Calculated properties

1T-PtTe₂ (0001)/fergusonite NdNbO₄ (010) stack by r2SCAN+rVV10 with HSE06 band edges (remark: this method failed a lab check: a barrier's change between two metals on one substrate; 4f levels left out) → ΦBn 1.83 eV, ΦBp 3.35 eV
WTeSe on HfS2 by HSE06 with r2SCAN's spin-orbit shift → calculated energy gap of the bottom layer 2.01 eV, calculated energy gap of the top layer 1.49 eV
Ni (111)–MgO (001) (rock salt type) interface by r2SCAN+rVV10 with HSE06 band edges → ΦBn 3.24 eV
InOBr on CdPSe3 by r2SCAN+rVV10 with HSE06 band edges → electron barrier from the bottom layer into the top layer -0.457 eV
hexagonal Ho (101̄1) on a monoclinic Nb₂Se₃ (101̄) substrate by r2SCAN+rVV10 → ideal work of separation (W_sep) 2.55 J m-2, shortest interfacial contact distance 2.80 Å, work function of the film minus that of the substrate -1.55 eV
Fm-3m Cu(111) on I4/mmm MoSi2(110), fit 2 by r2SCAN+rVV10 → ideal work of separation (W_sep) 3.49 J m-2, shortest interfacial contact distance 2.51 Å, work function of the film minus that of the substrate 0.592 eV
P42/mnm MoO2(101) on C2/c Nb2O5(100) by r2SCAN+rVV10 → shortest interfacial contact distance 2.06 Å, interfacial dipole shift -1.84 eV
RuAl (110)–CaO (110) (rock salt type) interface by r2SCAN+rVV10 → interlayer distance at the interface 2.32 Å